DFT results

[DFT (PBEsol)] rhombohedral Ba2GaAl [R3m]: enthalpy of formation = -0.31 eV per atom
[r2SCAN meta-GGA] tetragonal NbVCo2Sb2 [P-4m2] (remark: without LO-TO splitting): maximum zone-center phonon frequency (no LO-TO splitting) = 256 cm⁻¹
[r2SCAN meta-GGA] rhombohedral Al5P3AsSb [R3m]: min. optical phonon freq. at Γ (imag. as negative) = 51.05 cm⁻¹
[HISS] TiCo3B [Pm-3m]: VRH shear modulus G = 130.3 GPa, polycrystalline Young's modulus (Hill) = 337.2 GPa, elastic constant C11 = 536.9 GPa, elastic constant C12 = 139.4 GPa, elastic constant C44 = 97.65 GPa, Poisson's ratio (Voigt–Reuss–Hill average) = 0.293